With r2SCAN+SOC, we obtain for TlOH (No. 4) a spin splitting of the valence band of 11 meV, a spin-splitting energy ΔE (CB) of 13 meV and a spin-splitting parameter α of the conduction band of 0.37 eV Å.
Calculations on Th₂NBr₃ (No. 12) with r2SCAN+rVV10 yield a net spin moment of 0.00 μB/atom.